Calculated properties

According to ωB97X-D3(BJ), the post-reactive complex for Nb(CH$_3$O)$_5$ + Zn(C$_2$H$_5$)$_2$ → Nb(C$_2$H$_5$)(CH$_3$O)$_4$ + Zn(C$_2$H$_5$)(CH$_3$O) (ligand exchange, gas phase) (singlet) has a niobium–oxygen distance for the bond that the reaction cleaves of 2.12 Å, a Mayer bond order of the Nb–O bond broken in the reaction of 0.56, a zinc–carbon distance for the bond that the reaction cleaves of 4.32 Å, a Mayer bond order of the Zn–C bond broken in the reaction of 0.00, a d(Nb–C) for the bond formed by the reaction of 2.19 Å and a Nb–C Mayer BO (bond made in the reaction) of 1.02.

At the ωB97M-V/SMD//B3LYP-D4 level, aqueous-phase H$_2$SO$_5$ oxidation of the Ge-H bond in the GeH$_2$(GeH$_3$)-H cluster model of Ge (3 further explicit waters, etchant at 1 mol/L, its parts already together, one-step oxidation) (remark: this method missed its lab check) shows a Gibbs free energy of the reactant complex relative to the separated reactants at 25 °C of 28.4 kJ mol⁻¹ and a ΔG of the product complex vs. separated reactants (25 °C) of -367.5 kJ mol⁻¹.

According to BEEF-vdW on rev-vdW-DF2 geometries, an ordered monolayer of the carboxylic acid C7H6O2 (R-COOH → RCOO* + ½ H2, R = phenyl) on bare θ-TaN(0001), ending in Ta (3.36 molecules per nm², 1 per cell) (remark: not checked against measurements; the uncoated surface has a lower, rebuilt form; a carboxylate has bent over, and binds through its carbon too) has a monolayer formation energy per molecule from the uncoated substrate and the vapor (negative values favorable) of -2.97 eV.

At the r2SCAN on r2SCAN+rVV10 geometries level, a surface Co atom (bonded to 9 Co, and to W of the adsorbate; level with the adsorbate-free surface's top heavy atom; one of 2 alike) beside the adsorbed product of the step W(CO)5* → W(CO)4* + CO* (earlier: W(CO)6 dissociates at its bond to CO) on adsorbate-free Co(0001) (coverage 1.19 per nm²) (remark: the product may have lower forms) shows a ground-state q$_{Bader}$(Co) of -0.12 e, a Bader charge on core-ionised Co, counting the hole's positive charge of -0.20 e, a local spin moment m$_s$(Co) in the ground state of 1.79 Bohr magnetons, a m$_{spin}$ at the Co site (core hole present) of 0.45 Bohr magnetons and a range of initial-state Co 2p3/2 core-level shifts among like atoms (max − min) of 0.05 eV.

According to binary-encounter-Bethe (BEB) theory on G0W0 levels//ωB97X-D3(BJ), gaseous Ti(OMe)2 (name: dimethoxotitanium) (remark: not checked against measurements) has a total electron-impact ionization cross section at the peak of 14.5 Å² and an electron energy at the ionization cross section maximum of 80 eV.

At the r2SCAN ΔSCF on r2SCAN+rVV10 geometries level, a surface N atom (bonded to 4 Si; 1.9 Å below the adsorbate-free surface's top heavy atom; one of 2 alike) beside reacted AlCl3 (split into AlCl (on N) and 2 × Cl (on Si)) on bare (10-10) β-Si$_3$N$_4$ (coverage 0.76 per nm²) (remark: its lab check passed, but had no case like this; other products may be lower) shows an E$_B$(N 1s) (adsorbate-free surface E$_{vac}$ = 0, calibrated to one experimental line) of 403.90 eV, a N 1s binding energy shift relative to the substrate peak of 0.39 eV, an initial-state N 1s chemical shift referenced to the substrate signal of 0.81 eV and a final-state relaxation term in BE(N 1s) − BE(substrate N 1s) of -0.42 eV.

According to r2SCAN+rVV10, Hf$_{0.25}$Zr$_{0.75}$O$_2$ with the monoclinic P21/c structure and 6.25% cationic substitution by Si (stress-free, one quasi-random Zr23Hf7Si2O64 cell) has a mean static relative permittivity at constant strain of 18.2, a minimum principal value of the static relative permittivity tensor at fixed strain of 15.6, an intermediate principal static κ at fixed strain of 18.6 and a highest principal static k value at fixed strain of 20.5.

At the harmonic transition-state theory on optB88-vdW//rev-vdW-DF2 level, Si$_2$Cl$_6$* dissociation to SiCl$_2$SiCl$_3$* + Cl* on the (10-12) face of Si-terminated NbSi$_2$ carrying 3.3 N(CH$_3$)$_2$ per nm² (1.53 nm² cell) (remark: the same calculation in rev-vdW-DF2 missed its lab check on clean surfaces' barriers; the layer rearranges into a higher form than its reference, and a lower one may exist; the search may have missed a lower arrangement of the layer; getting through the layer probably has a higher barrier; may be too fast, as any rise to the separated fragments isn't counted) shows a log10 of the probability of reaction per impinging gas molecule at 300 °C, provided the layer does not block it of 0.0.

At the ωB97M-V/SMD//B3LYP-D4 level, the hydrolytic splitting of the Ge–Ge bond of the Ge model cluster Ge(OH)$_3$-GeH$_3$ in water with the help of H$_3$PO$_4$ (3 further explicit waters, etchant at 1 mol/L, an alternative to the lowest path found, associative path) (remark: this method missed its lab check; ωB97M-V's barriers for Ge and SiGe are far above those from measured etch rates) shows a Gibbs free energy of activation ΔG‡ at 25 °C for the greatest climb from the reactants or any previously reached minimum of 170.4 kJ mol⁻¹.

According to r2SCAN+rVV10, a surface Si atom (bonded to 3 Si, and to C of the adsorbate; 0.3 Å above the adsorbate-free surface's top heavy atom) beside reacted AlMe2Cl (split into CH3AlCl (on Si) and CH3 (on Si)) on Si(111)-2×2 with adatoms plus rest atoms, clean (coverage 0.65 per nm²) (remark: the real surface's full reconstruction is left out; other products may be lower) has a smallest bond length d(Si–Si) of 2.42 Å, a largest bonded Si–Si distance of 2.48 Å and a d(Si–C_ads) of 1.88 Å.

According to HISS, interstitial Si near the interface of HfO2/SiO2 on Si(001) (1.3 Å into the amorphous HfO2 from interface 2, the first interface of SiO2 with HfO2, bonded to 1 Hf + 3 O at charge +2, bonded to 3 O + 1 Si at charge 0, Fermi level at the VBM of Si, against Si) (remark: one site in one model; not checked against measurements) has a ΔE$_f$, charge state 0 of 2.84 eV.

At the DFT (LDA) level, perovskite SrZrO$_3$ with 2 Na substituting for Sr and 1 O vacancy per 8 formula units (lowest arrangement found, stress-free, space group Pm, pseudocubic axes a ≤ b ≤ c) (remark: the same calculation in r2SCAN+rVV10 missed its lab check; the cell is polar, so this may be a frozen ferroelectric's response) shows a soft-mode frequency along the a axis of 76 cm⁻¹, a soft-mode frequency along the b axis of 211 cm⁻¹, a frequency of the c-polarised soft phonon of 103 cm⁻¹, a soft-mode fraction of the ionic dielectric constant along a of 0.18, a fractional soft-mode contribution to ε$_{ion}$ along b of 0.11 and a soft-mode fraction of the ionic dielectric constant along c of 0.11.

According to r2SCAN with half a core hole, an O atom (neighbours Zn at 1.96 Å (which has 4 O), In at 1.99 Å (4 O), In at 2.07 Å (5 O)) in amorphous In-Ga-Zn oxide (In:Ga:Zn = 3:2:1) (defect-free, quenched sample 2, 1 eV broadening, energy scale calibrated to ZnO's measured peak) (remark: such values missed their lab check; a learned potential made the glass) has an O K-edge absorption onset at a cross section of 0.25 Mb of 531.13 eV, a spectral centroid E$_c$ of the oxygen K-edge absorption in the range 528 to 548 eV of 538.42 eV, a photon energy of the 1st of 3 absorption maxima at the oxygen K edge of 532.6 eV, an energy of the 2nd of 3 peaks in the O K-edge XANES of 536.7 eV and a position of the 3rd of 3 oxygen K-edge X-ray absorption peaks of 542.2 eV.

At the CCSD(T)//ωB97X-D3(BJ) level, gaseous GaPhCl2 (name: dichloro(phenyl)gallium) (remark: not checked against measurements) shows an ionization energy without geometry relaxation of 9.76 eV, an adiabatic ionization energy (AIE) of 9.43 eV, a vertical electron affinity EA_v of 0.28 eV, an adiabatic electron affinity (EA_a) of 1.27 eV and a vertical electron detachment energy of the anion of 2.48 eV.

At the DFT-PBEsol level, the band of the Hf-Cl stretch of Cl bonded to Hf (one mode per cell) at the reacting site after the step B-O-H* + HfCl4 → B-O-HfCl3* + HCl (earlier: BCl3 binds at O-H and loses Cl as HCl, then H2O replaces the grafted group's Cl with OH, releasing HCl (twice)) on OH-terminated α-cristobalite SiO$_2$(101) with 4.9 single Si-OH groups per nm² (1.6 nm² cell) (remark: the product may have lower forms) shows a d$_{avg}$ of the bonds involved in the stretching mode of 2.399 Å.

At the HISS level, F on O's site in amorphous Ga-Zn oxide (Ga:Zn = 1:1) (at an O site originally bonded to Ga at 1.85 Å, Ga at 1.89 Å, Zn at 2.12 Å, Zn at 2.25 Å, Fermi level at the conduction band minimum, against ½F2 and ½O2) (remark: a learned potential made the glass; not checked against measurements; one site in one model) shows a ΔE$_f$ (charge +1) of 0.31 eV and a ΔE$_f$ (charge -1) of 0.12 eV.

According to HSE06 on r2SCAN geometries, interstitial H at the full screw dislocation core in SiC (F-43m, no. 216) (Burgers vector 1/2⟨110⟩, line along ⟨110⟩, core structure: glide set, reconstructed with a double period, one defect per 12.3 Å of line) (remark: the same calculation in r2SCAN missed its lab check in Si) has a segregation energy to the dislocation with E$_F$ at VBM + 0.49 eV, sign chosen so that positive means attraction of 2.07 eV and a segregation energy to the dislocation with E$_F$ at VBM + 2.23 eV, sign chosen so that positive means attraction of 1.91 eV.

According to DFT (r2SCAN), an O atom (bonded to 2 In and 2 Zn; 2.53 Å from the defect) at interstitial H (charge +1; as a hydroxyl; nearest metals Zn at 2.3 Å, In at 2.5 Å, In at 2.6 Å, In at 2.8 Å and In at 2.9 Å) in amorphous In-Zn mixed oxide with a molar In-to-Zn ratio of 1:2 (remark: not checked against measurements; a learned potential made the glass; without the cell's charged background, about 0.2 eV higher per unit of positive charge; with the core hole its sign may differ) has an O 1s BE shift (initial state only) vs. mean O BE of the defect-free film of 0.10 eV and a defect-induced initial-state shift in the O 1s binding energy of the same atom of 0.15 eV.

According to rev-vdW-DF2, an ordered monolayer of the phosphonic acid C4H11O3P (R-PO(OH)2 → RPO3H* + ½ H2, R = butyl) on bare CoSi2(111), ending in a Si-Co-Si trilayer (4.1 molecules per nm², 2 per cell) (remark: this kind of calculation missed its lab check; a packing that reacted further is lower, so the layer may not last) has a film thickness from the topmost atom of the uncoated substrate to the topmost atom of the monolayer, ignoring hydrogen of 7.0 Å.

According to optB88-vdW//rev-vdW-DF2, CH$_3$CH$_2$I(ads) → CH$_2$CH$_2$I(ads) + H(ads) on acetylacetonate-covered Ir(111) (3.1 ligands/nm²) (1.61 nm² cell, acac: acetylacetonate) (remark: not checked against measurements; the layer rearranges into a higher form than its reference, and a lower one may exist; an adsorbed state may be short-lived; the layer rearranges into a lower form than its reference; the layer has a lower arrangement that the search missed; the search may have missed a lower arrangement of the layer) has a Δ$_r$E for separately adsorbed species of 0.11 eV.

According to HSE06 ΔSCF on r2SCAN+rVV10 geometries, an O atom (bonded to Mo; accepting an H bond from N; one of 2 alike) of intact adsorbed MoO2Cl2 on amine-functionalized monoclinic HfO$_2$(001) bearing 3.8 bridging NH$_2$ and 3.8 bridging OH groups per square nanometer (coverage 0.95 per nm²) (remark: not checked against measurements; the surface is metastable, as it has a lower form) has an O 1s XPS chemical shift referenced to the O atom bonded to Mo in the free MoO$_2$Cl$_2$ molecule of -3.09 eV.

At the DFT (r2SCAN) level, planar-constrained hexagonal h-AlN with 16.7% of the cations replaced by Ca and 16.7% by Hf (clamped to the wurtzite phase's (0001) plane at -1% biaxial strain, one quasi-random Al32Ca8Hf8N48 cell) (remark: not checked against measurements) shows an energy relative to the wurtzite film of 380.8 meV per formula unit.

According to B2GP-PLYP-D3(BJ)//ωB97X-D3(BJ), the gas-phase ion-pair formation e⁻ + ZrF3(NMe2) → ZrF3⁻ + NMe2⁺ (rearranged) + e⁻ (remark: not checked against measurements) has a reaction threshold energy from thermochemistry at 0 K of 8.68 eV.

At the PBEsol ΔSCF on r2SCAN geometries level, C on O's site next to Mo on In's site in bixbyite In2O3 (Ia-3) (charge +1, on the In site with 6 O at 2.13 to 2.23 Å, atom: O with 1 Mo at 1.95 Å and 3 In at 2.26 to 2.38 Å, 2.0 Å from the defect) (remark: such values missed their lab check) shows a ΔE$_B$(O 1s) relative to the perfect crystal of 0.74 eV.

According to optB88-vdW//rev-vdW-DF2, cyclo[C(O)CHCH$_2$CHCHCHCHCH]* + O* → cyclo[C(O)CCH$_2$CHCHCHCHCH]* + OH* on Rh(100) (remark: not checked against measurements) has a Δ$_r$E for separately adsorbed species of 0.55 eV.

According to DFT (r2SCAN), a substitutional H impurity at the Sb site in Al$_8$SbAs$_7$ (F-43m, no. 216) (an ordered alloy) has a Q$_{Bader}$(H), q = +2 of -0.80 e and a Q$_{Bader}$(H), q = 0 of -0.85 e.

At the hybrid DFT (HSE06) level, Sc-for-W substitution in a freestanding 2H-phase WS$_2$ monolayer (remark: the spin is unsure; may be a broken-symmetry spin state; such sites, shapes and spins missed their lab check) shows a total spin moment, charge state +1 of 0.0 Bohr magnetons.

At the r2SCAN+rVV10 level, the etch step CH3F(g) → CH3 (on 1 O) + F (on 2 Zr) (CH3F breaking its C-F bond) on bare (001)-oriented monoclinic ZrO$_2$ surface (1.07 nm² cell) (remark: the surface is metastable, as it has a lower form) shows a highest occupied level of the slab relative to the vacuum level before reaction of -7.34 eV, an E$_{LUMO}$ − E$_{vac}$ of the slab before reaction of -3.37 eV and a Δμ$_z$ per cell (TS − initial surface, z pointing out of the surface) of 0.53 e Å.

According to RPBE//rev-vdW-DF2, SiCl$_3$CH$_3$ on the Si/Ti-terminated (0001) surface of Ti$_5$Si$_3$ (remark: the same calculation in rev-vdW-DF2 missed its lab check; the program warned about an electronic state) has a surface binding energy of the adsorbate, E$_b$ (negative if bound) of 0.14 eV and a formation energy ΔE$_f$ with respect to gaseous CH$_4$, SiH$_4$, HCl and H$_2$ of -1.82 eV.

At the CCSD(T)//ωB97X-D3(BJ) level, the gas-phase reaction WF6 + Si(OH)(OSiH3)3 → W(OH)F5 + SiF(OSiH3)3 (second reactant: a molecular model of a lone silanol; surface modeled: silica) (remark: not checked against measurements) shows a heat of reaction ΔH at 298 K of -25.9 kJ mol⁻¹.

At the DFT (r2SCAN) level, a substitutional N impurity at the P site next to a substitutional Mg impurity at the In site in InP (charge -1) (remark: such values missed their lab check, which had only other elements; one k-point can split like atoms by about 0.3 eV) shows an average change in indium 3d binding energy from its perfect-crystal value for 3 atoms 2.8 Å from the defect center (initial-state approximation) of -0.03 eV, an average change in phosphorus 2p binding energy from its perfect-crystal value for 3 atoms 3.2 Å from the defect center (initial-state approximation) of -0.65 eV, an average change in phosphorus 2p binding energy from its perfect-crystal value for 6 atoms 4.2 Å from the defect center (initial-state approximation) of -0.23 eV, an average change in indium 3d binding energy from its perfect-crystal value for 5 atoms 4.4 Å from the defect center (initial-state approximation) of -0.33 eV and an average change in phosphorus 2p binding energy from its perfect-crystal value for 2 atoms 5.0 Å from the defect center (initial-state approximation) of -0.18 eV.

According to DFT (r2SCAN), an O atom (bonded to 1 Ga and 2 Zn; 3.11 Å from the defect) at interstitial H (charge +1; as a hydroxyl; nearest metals Zn at 2.4 Å, Zn at 2.5 Å, Zn at 2.5 Å, Zn at 2.6 Å and Zn at 2.6 Å) in amorphous Ga-Zn oxide (Ga:Zn = 1:5) (remark: such values missed their lab check; a learned potential made the glass) has an electric quadrupole coupling constant C_Q of the O-17 nucleus of 5.97 MHz and an EFG tensor asymmetry of 0.43.